Simulation summary

Crystal; Space group; Functional; Result
BaCu3O4; P2/m; r2SCANh; "maximum local magnetic moment 0.66 μ_B; spontaneous magnetization 0.00 T; energy by which FM order is favored over the best competing order -13 meV per magnetic atom"
BaNi2Al; P21/m; r2SCAN meta-GGA; "maximum local magnetic moment 0.05 μ_B; spontaneous magnetization 0.00 T; absolute spin polarisation at the Fermi level 0.00 %; energy by which FM order is favored over the best competing order -8 meV per magnetic atom"